Computed values

r2SCAN meta-GGA predicts that an O atom (of a hydroxyl; neighbours Ga at 1.88 Å (which has 4 O), Zn at 1.98 Å (4 O), Zn at 2.24 Å (5 O); H at 1.003 Å; 1.0 Å from the defect) at interstitial H (charge +1; as a hydroxyl; nearest metals Ga at 2.4 Å, Zn at 2.5 Å, Zn at 2.5 Å, Zn at 2.6 Å and Zn at 2.8 Å) in Ga-Zn-O in the amorphous phase (Ga:Zn at. ratio 1:2) (remark: not checked against measurements; a learned potential made the glass; includes a lasting rearrangement of the glass; without the cell's charged background, about 0.2 eV higher per unit of positive charge; with the core hole its sign may differ) has an initial-state O 1s binding-energy shift (relative to its element's mean in the defect-free film) of 1.27 eV and an initial-state O 1s binding-energy shift (relative to the same atom without the defect) of 1.77 eV. PBEsol + Boltzmann transport with a constant mean free path gives SrSnP (P4/nmm) (r2SCAN structure) (remark: not checked against measurements; without dispersion, so weakly bound layers or chains may lie too far apart) a transverse orbital magnetoresistance Δρ/ρ (averaged over three axes, with field times mean free path at 100 T nm) of 0.56 %, a transverse orbital magnetoresistance Δρ/ρ (averaged over three axes, with field times mean free path at 1000 T nm) of 20 %, a longitudinal orbital magnetoresistance Δρ/ρ (averaged over three axes, with field times mean free path at 100 T nm) of 0.13 % and a longitudinal orbital magnetoresistance Δρ/ρ (averaged over three axes, with field times mean free path at 1000 T nm) of 3.6 %. LAK on r2SCAN geometries predicts that an O atom (bonded to 3 Ga; 3.67 Å from the defect) at an O vacancy holding one H (charge -1; as H on metal; the missing O was bonded to 3 Ga; nearest metals Ga at 1.8 Å, Ga at 1.9 Å, Ga at 2.4 Å, Ga at 3.3 Å and Ga at 3.6 Å) in amorphous Ga2O3 (a-Ga2O3) (remark: such values missed their lab check; a learned potential made the glass; metals trap two of the electrons, and in HSE06 such forms are almost never as stable as charge +1) has a quadrupole coupling C_Q of ¹⁷O of 3.82 MHz. RPBE//rev-vdW-DF2 predicts that *AlH2Cl → *AlH2 + *Cl over W(110) (remark: the barrier may be far too high, as the path may not begin at the reactant's lowest pose) has an activation barrier from the adsorbed reactant of 1.02 eV and an energy of the transition state relative to the gas-phase reactant of -1.87 eV. PBE0-D3(BJ)/SMD//B3LYP-D4 gives H3PO4-promoted Si–O hydrolysis in water of Si(CH3)2(OH)-OSi(OH)3 (a cluster model of low-k organosilicate glass) (with 3 extra explicit water molecules and 1 M etchant, via an associative route) (remark: this method missed its lab check) a Gibbs energy of the reactant complex relative to the separated reactants (25 °C) of 4.0 kJ/mol, a Gibbs energy of the intermediate relative to the separated reactants (adduct, 25 °C) of 96.5 kJ/mol and a Gibbs energy of the product complex relative to the separated reactants (25 °C) of 15.6 kJ/mol. HSE06-D3(BJ)//r2SCAN+rVV10 predicts that the etch step (*N)2(*NH)Si(NH2) + HF(g) → (*N)2(*NH)SiF + NH3(g) (HF replacing NH2, with a neighbouring group of the surface as the proton's relay) on β-Si3N4(0001) with 6.0 NH2 and 6.0 NH per nm² (1.50 nm² cell) (remark: not checked against measurements) has an adsorption energy before reaction (negative if bound) of -0.72 eV, a reaction energy (from the separated reactants to the separated products) of -0.87 eV, a reaction energy (from the separated reactants to the adsorbed products, before desorption) of -1.27 eV and a desorption energy of the gaseous product of 0.40 eV. HSE06 hybrid DFT predicts that an O vacancy (charge +1; the missing O was bonded to 3 In; nearest metals In at 2.2 Å, In at 2.3 Å, In at 3.0 Å, Zn at 3.2 Å and In at 3.7 Å) in low-density amorphous InGaZnO4 (4.75 g/cm³) (remark: not checked against measurements; a learned potential made the glass) has an energy relative to the mean of the two neighbouring charge states (positive if this form is never stable) of 0.17 eV. rev-vdW-DF2 predicts that the surface step C2H5* + O* → C2H4* + OH* on the (211) face of rhodium (remark: not checked against measurements) has a reaction energy (each species adsorbed separately) of -0.54 eV. HSE06 hybrid DFT gives an interstitial Cr atom in diarsenic triselenide (As2Se3) (C2/m) (remark: a lower state may be missing; a charge may not be stable; this method missed its lab check) a highest stable charge of 3 e. HSE06-D3(BJ)//r2SCAN+rVV10 gives the ligand transfer F* + SiCl4 → Cl* + SiFCl3, which hands Cl to a top Hf atom (originally bonded to 5 F and 3 O) on fluorinated m-HfO2(-111), F areal density 18.3 × 10¹⁴ cm⁻² (surface unit cell of 1.31 nm²) (remark: not checked against measurements; the starting site has a lower form; the surface is metastable, as it has a lower form) an adsorption energy before reaction (negative if bound) of -0.58 eV, a reaction energy (from the separated reactants to the adsorbed products, before desorption) of -0.26 eV and a reaction energy (from the separated reactants to the separated products, in the surface's lowest form found) of -0.16 eV. rev-vdW-DF2 on r2SCAN+rVV10 geometries predicts that Ag adatom on free-standing 1H-phase MoS2 monolayer with three missing S columns about a single ring (remark: the same calculation in r2SCAN+rVV10 missed its lab check) has a binding energy (at its deepest site, against the free atom, positive if bound) of 3.18 eV, an energy relative to the free atom (at the transition state for passing through) of -0.74 eV, an energy relative to an adatom on the pristine sheet (at its deepest site) of -2.47 eV and an energy relative to an adatom on the pristine sheet (at the transition state for passing through) of -0.02 eV. HSE06 hybrid DFT predicts that Gd on Si's site in alpha-quartz SiO2 (P3221) (remark: the host's gap may be too narrow; not checked against measurements; 4f levels left out) has a transition level above valence band (+1/-1) of 1.73 eV and a transition level below conduction band (+1/-1) of 6.09 eV. r2SCAN+rVV10 gives HfO2 in the polar orthorhombic Pca2_1 structure with Al replacing 6.25% and Y replacing 6.25% of the cations, charge-balanced by vacancies on 3.12% of the O sites (zero stress, single Hf28Al2Y2O62 SQS, single domain, axis 1 ∥ long axis, axis 3 ∥ P (fluorite reference)) (remark: not checked against measurements; the polar phase is strongly distorted; uncertain, as one strain is very soft) a piezoelectric constant d33 of -0.6 pm/V, a piezoelectric constant d31 of -2.5 pm/V, a piezoelectric constant d32 of -3.7 pm/V, a piezoelectric constant d15 of 18.1 pm/V and a piezoelectric constant d24 of 26.9 pm/V. r2SCAN meta-GGA gives an O atom (bonded to 2 In and 2 Zn; 3.60 Å from the defect) at an O vacancy (charge +2; the missing O was bonded to 2 In, 1 Ga and 1 Zn; nearest metals Zn at 2.5 Å, In at 2.8 Å, Ga at 2.8 Å, In at 3.3 Å and In at 3.5 Å) in a-InGaZnO (In:Ga:Zn = 3:2:1) (remark: such values missed their lab check; a learned potential made the glass; includes a lasting rearrangement of the glass) a quadrupole coupling C_Q of ¹⁷O of 2.10 MHz and a field-gradient asymmetry η of 0.86. ωB97X-D3(BJ) gives the post-reaction complex for the gas-phase ligand metathesis Al(CH3)3 + BH3 → AlH(CH3)2 + BH2CH3 (in the singlet electronic state) an entropy at 298 K and 1 bar relative to the separated reactants of -151.9 J/(mol K), a Al-B distance (additional bond between the two reactants) of 2.19 Å, a Al-B Mayer bond order (additional bond between the two reactants) of 0.34, a Al-H distance (additional bond between the two reactants) of 1.75 Å, a Al-H Mayer bond order (additional bond between the two reactants) of 0.43 and a total Hirshfeld charge on the first reactant's atoms of 0.15 e. ωB97M-V/SMD//B3LYP-D4 gives the first transition state in the aqueous oxidation of the Si-H bond of SiF3-H by peracetic acid (3 further explicit waters, etchant at 1 mol/L, multistep oxidation; at this point: Si-O forms and H transfer) a Si-H Wiberg bond order (bond to the leaving group) of 0.85, an intrinsic atomic orbital charge on the central Si of 1.82 e, an intrinsic atomic orbital charge on the leaving H of -0.20 e and a Si-O Wiberg bond order (forming bond) of 0.23. harmonic transition-state theory on rev-vdW-DF2 predicts that the reaction HiPr-amd* → iPr-amd* + H* on Al/Co-terminated CoAl(110) (HiPr-amd: N,N'-diisopropylacetamidine, iPr-amd: N,N'-diisopropylacetamidinate) (remark: this method missed its lab check on barriers; the program warned about an electronic state) has a log10 of the forward rate constant in s⁻¹ (200 °C) of 7.6, a log10 of the forward rate constant in s⁻¹ (300 °C) of 8.6 and a log10 of the forward rate constant in s⁻¹ (400 °C) of 9.3. ωB97M-V//ωB97X-D3(BJ) gives the gas-phase dissociative ionization e⁻ + HfBr(NMe2)2 → Hf(NMe2)2 + Br⁺ + 2 e⁻ (remark: not checked against measurements) a thermochemical threshold energy at 0 K of 16.10 eV. DFT (PBEsol) gives WAlB (Cmcm) (r2SCAN structure, axes c < a < b) a ballistic conductance per area (across the (001) plane) of 0.327 ×10¹⁵ S/m², a ballistic conductance per area (across the (100) plane) of 0.454 ×10¹⁵ S/m², a ballistic conductance per area (across the (010) plane) of 0.202 ×10¹⁵ S/m², a ballistic conductance per area (across the (110) plane) of 0.445 ×10¹⁵ S/m², a ballistic conductance per area (across the (101) plane) of 0.394 ×10¹⁵ S/m² and a ballistic conductance per area (across the (011) plane) of 0.322 ×10¹⁵ S/m². rev-vdW-DF2 predicts that an ordered monolayer of the phosphonic acid C12H27O3P (R-PO(OH)2 → RPO3H* + H*, R = dodecyl, H* on a surface anion) on bare wurtzite ZnO(10-10) (3.98 molecules per nm², 2 per cell) (remark: this kind of calculation missed its lab check; a proton has passed between the heads, so the equation gives their average form) has a monolayer thickness (from the uncoated surface's top atom to the molecules', not counting H) of 14.0 Å. r2SCAN meta-GGA gives the L12 Al3Sc(111) / C11b WSi2(110) junction (listed bottom to top, common cell with 4:7 surface unit cells, peak strain 2%, successive crystals' close-packed directions rotated 10°) (remark: an idealized interface) a net Bader charge per area of the lower Al3Sc of 6.5 e/nm² and a net Bader charge per area of the upper WSi2 of -6.5 e/nm². r2SCAN with a full core hole predicts that an O atom (of a hydroxyl; neighbours In at 2.20 Å (which has 6 O), In at 2.27 Å (6 O), In at 2.37 Å (5 O); H at 0.977 Å; 0.98 Å from the defect) at interstitial H (charge +1; as a hydroxyl; nearest metals In at 2.5 Å, In at 2.7 Å, In at 2.7 Å, In at 2.9 Å and In at 3.2 Å) in amorphous In-Ga oxide (In:Ga = 3:1) (1 eV broadening, energy scale calibrated to ZnO's measured peak) (remark: not checked against measurements; a learned potential made the glass) has a peak cross-section of the O K-edge absorption (1st of 3 peaks) of 1.55 Mb, a peak cross-section of the O K-edge absorption (2nd of 3 peaks) of 0.78 Mb and a peak cross-section of the O K-edge absorption (3rd of 3 peaks) of 0.42 Mb. r2SCAN+rVV10 on rescaled r2SCAN geometries predicts that interstitial B in Ni3Si (Pm-3m) (most stable site, B next to 6 Ni, B taken from B2H6 with release of H2) (remark: not checked against measurements) has a solution energy (without zero-point energy) of 1.01 eV and a solution energy (with zero-point energy from r2SCAN) of 0.71 eV. PBEsol ΔSCF on r2SCAN geometries gives a missing Be atom in wurtzite beryllium monoxide (P63mc) (charge -2, atom: Be with 4 O at 1.55 to 1.69 Å, 2.6 Å from the defect) (remark: such values missed their lab check, which had only other elements) a core-level Be 1s binding-energy shift (relative to the perfect crystal) of -1.56 eV.